Calculated properties

When wurtzite Al0.67Sc0.33N with Mg on 8.33% of the cation sites and Si on 8.33% of the cation sites (stress-free, one quasi-random Al24Sc16Si4Mg4N48 cell) is calculated with r2SCAN+rVV10, the mean Bader charge on Mg atoms is 1.70 e.
When antipolar orthorhombic (Pbca) ZrO2 with Mg on 6.25% of the cation sites and W on 6.25% of the cation sites (stress-free, one quasi-random Zr28Mg2W2O64 cell) is calculated with r2SCAN+rVV10, the mean Bader charge on Mg atoms is 1.78 e, the mean Bader charge on Zr atoms is 2.69 e, the mean Bader charge on W atoms is 3.15 e and the mean Bader charge on O atoms is -1.33 e.